Simulation summary

With ωB97M-V/SMD//B3LYP-D4 with 12 explicit outer waters, we obtain for the reaction of [Ni(C₅H₇O₂)(H₂O)₄]⁺ with C₅H₇O₂⁻ in water yielding dissolved [Ni(C₅H₇O₂)₂(H₂O)₂] plus 2 H₂O (ligand, in any protonation state: acetylacetonate) (remark: this method missed its lab check; the method's mean absolute error on like measurements is 2.5 log units) a log10 of the binding constant at 25 °C of 7.5 and a standard Gibbs energy of reaction at 25 °C of -43.1 kJ/mol. Calculations on the formation of [La(C₂H₄NO₂)₂(H₂O)₅]⁺ from [La(C₂H₄NO₂)(H₂O)₈]²⁺ and C₂H₄NO₂⁻ with release of 3 H₂O in aqueous solution (ligand, in any protonation state: glycinate) with r²SCAN-D4/SMD//B3LYP-D4 with no outer waters (remark: the same calculation in ωB97M-V/SMD missed its lab check; the method's mean absolute error on like measurements is 10.1 log units) yield a log10 of the binding constant at 25 °C of 7.8. Calculations on the anation of [Rh(H₂O)₆]³⁺ by CH₂N₅⁻ in aqueous medium to yield [Rh(CH₃N₅)(OH)(H₂O)₄]²⁺ and H₂O (ligand, in any protonation state: 5-aminotetrazolate) with ωB97M-V/SMD//B3LYP-D4 with no outer waters (remark: this method missed its lab check; the method's mean absolute error on like measurements is 9.3 log units) yield a log10 of the binding constant at 25 °C of 21.5 and a standard Gibbs energy of reaction at 25 °C of -122.9 kJ/mol. Calculations on the reaction [Ru(C₃H₄N₂)(H₂O)₅]²⁺ + C₃H₄N₂ ⇌ [Ru(C₃H₄N₂)₂(H₂O)₄]²⁺ + H₂O in aqueous solution (ligand, in any protonation state: pyrazole) with PBE0-D3(BJ)/SMD//B3LYP-D4 with no outer waters (remark: the same calculation in ωB97M-V/SMD missed its lab check; the method's mean absolute error on like measurements is 10.0 log units) yield a log10 of the binding constant at 25 °C of 9.4. With r²SCAN-D4/SMD//B3LYP-D4 with no outer waters, we obtain for the reaction [Zn(C₆H₅N₃)(H₂O)₅]²⁺ + C₆H₅N₃ ⇌ [Zn(C₆H₅N₃)₂(H₂O)₄]²⁺ + H₂O in aqueous solution (ligand, in any protonation state: benzotriazole) (remark: the same calculation in ωB97M-V/SMD missed its lab check; the method's mean absolute error on like measurements is 10.1 log units) a log10 of the binding constant at 25 °C of 0.8. Calculations on the complex formation step NH₃ + [Rh(H₂O)₆]³⁺ ⇌ [Rh(NH₃)(H₂O)₅]³⁺ + H₂O in aqueous medium with r²SCAN-D4/SMD//B3LYP-D4 with no outer waters (remark: the same calculation in ωB97M-V/SMD missed its lab check; the method's mean absolute error on like measurements is 10.1 log units) yield a log10 of the binding constant at 25 °C of 14.7. Calculations on the aqueous equilibrium [Ag(C2H3O2)(H2O)2] + C2H3O2⁻ ⇌ [Ag(C2H3O2)2]⁻ + 2 H2O (ligand, in any protonation state: acetate) with ωB97M-V/C-PCM//B3LYP-D4 with no outer waters (remark: the same calculation in ωB97M-V/SMD missed its lab check) yield a log10 of the binding constant at 25 °C of 7.3. With PBE0-D3(BJ)/SMD//B3LYP-D4 with no outer waters, we obtain for the reaction [GeF(H₂O)₂]⁺ + F⁻ ⇌ [GeF₂(H₂O)] + H₂O in aqueous solution (remark: the same calculation in ωB97M-V/SMD missed its lab check; the method's mean absolute error on like measurements is 10.0 log units) a log10 of the binding constant at 25 °C of 24.4. With ωB97M-V/C-PCM//B3LYP-D4 with no outer waters, we obtain for the formation of [Ge(C₂H₄O₂)(OH)(H₂O)]⁺ from [Ge(H₂O)₄]²⁺ and C₂H₃O₂⁻ with release of 2 H₂O in aqueous solution (ligand, in any protonation state: acetate) (remark: the same calculation in ωB97M-V/SMD missed its lab check) a log10 of the binding constant at 25 °C of 25.3.